Simulation summary

In experiments on WSi2 (I4/mmm), the work function is 4.7 eV (approximate mid-value of reported values). At the DFT (PBEsol) level, the (001) tetragonal tungsten silicide surface (I4/mmm) (3.9 Å thick) shows a work function of 4.52 eV.
At the DFT (PBEsol) level, the (010) TaW₂Mo₃ surface (Cmm2) (4.5 Å thick) shows a work function of 4.66 eV.